First-principles data

| Compound | Symmetry | System | Functional | Mobility of holes at 300 K by AMSET along the second-best axis [cm²/(V s)] | Share of polar phonons in the pure crystal's scattering of holes at 300 K [%] | Rate at which polar phonons scatter holes in the pure crystal at 300 K [per ps] | Mobility with 10¹⁹ holes per cm³ at 300 K by AMSET [cm²/(V s)] | Conductivity with 10¹⁹ holes per cm³ at 300 K by AMSET [S/cm] | Peak power factor with holes at 300 K by AMSET along the best axis [μW/(cm K²)] |
|---|---|---|---|---|---|---|---|---|---|
| zinc diselenite (ZnSe2O5) | Pbcn | temperature: 300, carriers: holes, doping: 19 | r²SCAN | 4 | 99 | 182.0 | 8 | 13 | 11.2 |